Calculated properties

DFT (r2SCAN) predicts that a near-interfacial V_Si center in a Si3N4-on-Si(001) stack (9.3 Å into the Si from interface 2, at a site bonded to 4 Si) (remark: one site in one model; a nearby site is lower; a lower state of another sort isn't counted; the defect moves or rebonds away from this site; the same calculation in HSE06 missed its lab check) has a transition level above valence band of Si (0/-1) of 0.48 eV and a transition level above valence band of Si (-1/-2) of 0.70 eV.